DFT results

Task: estimate the LAK on r2SCAN geometries result for an O atom (bonded to 1 In and 3 Zn; 2.57 Å from the defect) at an O vacancy (charge 0; the missing O was bonded to 2 In and 1 Zn; nearest metals Zn at 1.7 Å, In at 1.9 Å, In at 2.4 Å, Zn at 2.9 Å and Zn at 3.1 Å) in a-InGaZnO4 (cooling rate 270 K/ps) (remark: such values missed their lab check; a learned potential made the glass).
Answer: quadrupole coupling C_Q of ¹⁷O -2.42 MHz